Calculated properties

orthorhombic cadmium sulphide (Pmmn, No. 59), point defect Cl<sub>S</sub> (site 1 of 2), 1 of 12 replaced by TASK => computed widest gap near the Fermi level 2.431 eV, computed gap between filled and empty levels 0.000 eV [observed: undoped CdS (phase not stated): band gap = 2.4 eV (bulk crystal)]
monoclinic Al2 Cu1 Zr1 (C2/m, No. 12), point defect V<sub>Zr</sub><sup>0</sup> (20-fold site), 36-atom supercell, referenced to the pure elements by LDA (remark: doubtful: it includes the strain energy of another functional's geometry) => defect formation energy 3.6 eV
Hf5CuZn4 (P4/mmm), (110) surface, 9.2 Å film by PBEsol => surface energy 2.0 J/m²
monoclinic Cs1 La1 Te2 (C2/m, No. 12) by N12-SX => computed band gap 2.3 eV
rhombohedral Cl2 Cs1 Tl1 (R3m, No. 160), point defect Cd<sub>Tl</sub>, x_Cd = 14.3% by PBEsol => net spin moment of the cell 1 μB, largest spin moment on one atom 0.386 μB
cubic Al1 Co1 Cu1 Ir1 (110) surface (F-43m, No. 216), slab thickness = 8.2 Å by HSE06 => work function 4.7 eV
tetragonal C2 Ca1 Ru2 (100) surface (I4/mmm, No. 139), slab thickness = 5.7 Å by TM => work function 4.4 eV
tetragonal Ga2 La1 Sc2 (I4/mmm, No. 139) by PET-OMAD-S (machine-learned potential) => volume 24 Å³ per atom